First-principles data

organosilicate glass (SiCOH) with 25% of its bridges as Si-CH2-Si (Si32C16O48H32 model), reaction Si-O + HCl → Si-Cl + H-O of one molecule with one Si-O bond, at one 1.62 Å bond picked as typical, with the attacked Si bonded to 4 O, and the leaving O to 2 Si at an angle of 144° to the bond; PBE0-D3(BJ) on r2SCAN+rVV10 geometries (remark: barely checked against measurements; the glass is a bond-switching model; probably about 0.2 eV too low, to judge by coupled cluster on molecules; the attacked bond doesn't fully break); transition state energy E_TS (referenced to the free gas and pristine glass) 1.44 eV; E_a (from the molecule's lowest state next to the bond) 1.76 eV
a-InGaZnO4 cooled at a rate of 3 × 10¹² K/s, Ga atom (neighbours O at 1.82, 1.86 and 1.86 Å; nearest metal Zn at 2.96 Å; 2.03 Å from the defect) with the most spin in its sphere at an O vacancy holding one H (charge 0; as H on metal; the missing O was bonded to 1 In, 1 Ga and 1 Zn; nearest metals Ga at 2.0 Å, In at 2.0 Å, Zn at 2.1 Å, Zn at 2.8 Å and Ga at 3.0 Å); HSE06 on r2SCAN geometries (remark: not checked against measurements; a learned potential made the glass; it may ionize in a larger cell; this method's Ga and In couplings were 30 to 70% too small in two measured radicals; the isotropic part lacks core polarization; this form is never the stable one in HSE06); ⁶⁹Ga isotropic HFC constant 1561 MHz; principal ⁶⁹Ga hyperfine coupling constant of smallest magnitude 1505 MHz; principal value of A(⁶⁹Ga) with the second-largest magnitude 1509 MHz; ⁶⁹Ga hyperfine tensor eigenvalue of greatest magnitude 1668 MHz